DFT results

According to r2SCAN with HSE06 band edges, Nb3Ni on amorphous HfO2 (remark: a learned potential made the glass; doubtful) has a hole barrier of 4.069 eV.